When an O atom (bonded to 2 In and 1 Ga; 2.90 Å from the defect) at an O vacancy holding one H (charge +1; as H on metal; the missing O was bonded to 1 In, 2 Ga and 1 Zn; nearest metals Ga at 1.8 Å, Zn at 2.1 Å, In at 2.3 Å, Ga at 2.3 Å and Ga at 3.4 Å) in amorphous InGaZnO4 is calculated with HSE06 on r2SCAN geometries (remark: such values missed their lab check; a learned potential made the glass), the quadrupole coupling C_Q of ¹⁷O is 4.77 MHz.